Calculated properties

Compound & Space group & Method & Formation energy [eV per atom] & experiment \\
\hline
Tl4Nb2S11 & P-1 & r2SCAN+rVV10 & -0.66 & - \\
PuYLi2Te4 & P2/m & r2SCAN+rVV10 & -1.42 & - \\
CdMgEuAs2 & P3m1 & r2SCAN & -0.97 & - \\
ThMn3Ba4O12 & R-3m & r2SCAN+U & -2.85 & - \\
TiPd3Zn2 & P4/mmm & r2SCAN & -0.60 & - \\
Ho2Ni12P7 & P-6 & r2SCAN & -0.82 & - \\
NaLiAlTiP3O12 & C2 & r2SCAN & -2.74 & - \\
Ba5AuBi2O & P4/mmm & r2SCAN+rVV10 & -1.43 & - \\
AgPtPdMg & Pmmm & r2SCAN & -0.46 & - \\
YCo2ZnGe2 & P-3m1 & r2SCAN & -0.41 & - \\
Pd3PtB2 & Pm & r2SCAN & -0.30 & - \\
Pb2Cd2K3Cs & Pm & r2SCAN & -0.27 & - \\
Al4Ce & I4/mmm & r2SCAN & -0.34 & Al4Ce (phase not stated): formation enthalpy = -39 kcal/mol, or -0.338 eV/atom (298 K) \\
SnPuHgCl6 & P312 & r2SCAN+rVV10 & -1.50 & - \\
C3H4N2S & Pbca & r2SCAN+rVV10 & -0.04 & - \\
ReAgTlCl6 & P-31c & r2SCAN+rVV10 & -0.93 & - \\